Computed values

Compound  Symmetry  Case  Method  Result
tetragonal SrIr2As2  I4/mmm  -  HSE06  calculated E_gap 0.00 eV
trigonal GeSi2  P3m1  -2.4% uniaxial strain along [0001]  MS1  calculated min. direct gap 1.595 eV